Simulation summary

Hf2P2S (space group P-3m1) / DFT-PBE / formation energy per atom: -0.8 eV atom⁻¹
CuFePt2F12 (space group P-1), -0.75% uniaxial strain along [100] / DFT-PBEsol / a-axis length: 5.029 Å / unit-cell parameter b: 5.449 Å / lattice constant c: 8.764 Å / D_calc: 6.024 g/cm3 / mean nearest-neighbour distance: 1.955 Å / minimum first-shell distance around Cu: 2.016 Å
Mg2Cd3STe4 (space group Cm), -1.6% uniaxial strain along [010] / DFT (LDA) / CBM effective mass: 0.10 m_0
LaTiO2Se (space group P4/mmm), on the lattice of LaTiO2S / DFT-PBE / electronic DOS in a window of about ±0.2 eV centered on the Fermi energy: 0.369 states/eV per atom
SrPbHf2O6 (space group P4/nbm) / DFT (LDA) / formation energy per atom: -3.4 eV atom⁻¹
ZrHf3O8 (space group Cmmm), +3.6% shear strain between [001] and [100] / DFT-PBE / CBM effective mass: 0.86 m_0
Sr2Cu2SiGe (space group Pmm2) / PET-MAD-S 1.6 (machine-learned potential) / V/N: 23 Å³/atom
Sc3GaN4 (space group P-6m2) / DFT (LDA) / calculated lowest direct band-gap energy E_dir: 1.376 eV
BaSrTi2O6 (space group Amm2), +2.4% biaxial strain in the (001) plane, other dimensions held / DFT-HSE06 / calculated bandgap energy: 3.6 eV; vs measured: Ba0.5Sr0.5TiO3 (alloy, Pm-3m): optical gap = 3.2 eV (film, spin-coated at 8000 rpm on Si(100), annealed 850 C, reflectance Tauc plot)
CdAl7 (space group P4/mmm) / DFT-r2SCAN / electronic DOS in a window of about ±0.2 eV centered on the Fermi energy: 0.381 states/eV per atom
HgCr2S4 (space group Fd-3m) / DFT-PBE (remark: doubtful) / electronic DOS in a window of about ±0.4 eV centered on the Fermi energy: 0.055 states/eV per atom / spin polarization around the Fermi energy: 48.00 %
WMoSe2Te2 (space group P-6m2), -2.25% biaxial strain in the (0001) plane / DFT (LDA) / calculated bandgap energy: 0.4 eV
HfTiN2 (space group P4/nmm), on the lattice of HfScN2 / DFT-PBE / mean nearest-neighbour distance: 2.150 Å / average Ti-site bond length (6 nearest neighbors): 2.254 Å
HfCoIr2Si4 (space group Pm), +3% biaxial strain in the (001) plane / MS2 / electronic DOS in a window of about ±0.2 eV centered on the Fermi energy: 0.308 states/eV per atom
TiSn4S9Se (space group P3m1) / SevenNet-0 (machine-learned potential) (remark: doubtful: it includes the strain energy of another functional's geometry) / formation energy per atom: -0.5 eV atom⁻¹
Cu4AlGa3O8 (space group P-3m1) / MACE-MPA-0 (machine-learned potential) / softest optical mode frequency at q = 0 (negative if unstable): 32.04 cm^-1